compound & symmetry & case & functional & remark & result & experiment \\
\hline
columbite TiO$_{2}$ & - & (1 0 0) slab, 6.9 Å slab & revPBE & doubtful: it includes the strain energy of another functional's geometry & surface energy 0.89 J/m2 & TiO2 (rutile, P42/mnm): mean surface energy = 2.2 J/m² (anhydrous surface) \\
cubic ordered CuI$_{0.25}$Br$_{0.75}$ & P-43m, cubic & v$_\text{Cu}^{0}$ defect, supercell size: 32 atoms & DFT (PBEsol) & - & calculated widest gap near the Fermi level 0.816 eV; calculated gap between filled and empty levels 0.000 eV & - \\